Computed values

AlH(CH3)2 adsorbate on the Al/Ni-terminated NiAl(110) slab with a pre-existing Ni adlayer of 22.4 atoms nm⁻², 0.94 nm² cell
functional: rev-vdW-DF2
remark: the surface itself rearranges; the program warned about an electronic state; the layer rearranges into a higher form than its reference, and a lower one may exist; an adsorbed state may be short-lived; it may split as it lands
minimum adsorbate–surface Al–Ni distance: 2.44 Å
minimum adsorbate–surface C–Ni distance: 2.00 Å
minimum adsorbate–surface H–Ni distance: 1.56 Å
max. Al-C bond length (adsorbate): 2.23 Å
length of the Al–H bond in the adsorbed state: 1.83 Å